When TaPtSi (F$\bar{4}$3m) is calculated with r²SCAN, the volumetric mass density is 12.59 g cm⁻³, the average nearest-neighbour interatomic distance is 2.587 Å, the unit-cell parameter a is 5.974 Å and the smallest separation between any platinum atom and another atom is 2.587 Å.

When Au$_3$Ga$_3$S$_3$Te$_2$Se (Cm) is calculated with GGA-PBEsol, the volumetric mass density is 7.083 g cm⁻³, the average nearest-neighbour interatomic distance is 2.414 Å, the unit-cell parameter a is 6.861 Å, the length of lattice vector b is 11.86 Å, the c lattice constant is 7.512 Å and the angle β between the conventional lattice vectors a and c is 109.2 degrees.